Formula  System  Method  Mean chromium–ligand oxygen bond length [angstrom]  Mean bond length ⟨Cr–Ow⟩ [angstrom]  Number of hydrogen bonds donated to outer-sphere water molecules  no. of H-bonds accepted from outer H₂O
aqueous species Cr(H3SiO4)2(H2O)4⁺  octahedral, quartet, ligand bound by 2 O, protonated at O ×6; ligand, in any protonation state: silicate  B3LYP-D4/C-PCM with 12 explicit outer waters  1.917  2.046  10  5